Bi1 In1 in P4/nmm, under +1.5% shear between [100] and [001] by HSEsol → N(E) within ~0.2 eV of E<sub>F</sub> 0.201 states/eV per atom, mean carrier speed at the Fermi energy 7.427 10⁵ m/s, elastic strain energy 0.693 meV atom⁻¹, σ<sub>shear</sub> 0.502 GPa
Cd4SnSe5 in I4/mmm by HISS → N(E) within ~0.2 eV of E<sub>F</sub> 0.068 states/eV per atom
Ag3 Pt1 in Pm-3m, under uniaxial strain of +1% in the [111] direction by DFT (LDA) → N(E) within ~0.2 eV of E<sub>F</sub> 0.334 states/eV per atom, mean carrier speed at the Fermi energy 8.493 10⁵ m/s
Sc3Pd2Cu in P4/mmm by DFT-HSE06 (remark: doubtful: the average over energy may be far from the value at the Fermi level itself, and can even change the other way) → N(E) within ~0.2 eV of E<sub>F</sub> 0.448 states/eV per atom
Al5 Co1 La1 in P4/mmm, pressure: 3 GPa by N12-SX → N(E) within ~0.2 eV of E<sub>F</sub> 0.207 states/eV per atom
Rh4 W1 in I4/mmm by LAK → N(E) within ~0.2 eV of E<sub>F</sub> 1.071 states/eV per atom
Cu1 Pd1 Sc2 in Fm-3m, at the lattice parameters of PdCuAl<sub>2</sub> by vdW-DF2 → N(E) within ~0.2 eV of E<sub>F</sub> 0.724 states/eV per atom, mean carrier speed at the Fermi energy 4.686 10⁵ m/s
Si2 V1 W2 in P4/mbm by MS-PBEl → N(E) within ~0.2 eV of E<sub>F</sub> 0.755 states/eV per atom
In1 Mo3 in P4/mmm by r2SCAN+SOC → N(E) within ~0.2 eV of E<sub>F</sub> 0.598 states/eV per atom, mean carrier speed at the Fermi energy 3.412 10⁵ m/s
Co1 Nb2 Ni3 in R-3m, pressure: 10 GPa by optB88-vdW → N(E) within ~0.2 eV of E<sub>F</sub> 1.582 states/eV per atom
Al3 Pd1 Si2 Zr3 in P-62m by HSE12s+SOC → N(E) within ~0.2 eV of E<sub>F</sub> 0.529 states/eV per atom
TiRuCoGa in F-43m by DFT-PBEsol → N(E) within ~0.2 eV of E<sub>F</sub> 0.139 states/eV per atom, arithmetic mean of the Voigt and Reuss shear moduli 111.6 GPa, E<sub>Hill</sub> 286.9 GPa, C<sub>11</sub> 361.3 GPa, C<sub>12</sub> 153.7 GPa, C<sub>44</sub> 117.1 GPa